DFT results

We ran RPBE + dilute-defect thermodynamics on a native Pd interstitial in Al3 Pd2 (P$\bar{3}$m1) (remark: not checked against measurements) and found that its effective E$_f$ of the defect in stoichiometric material at low T is 0.55 eV.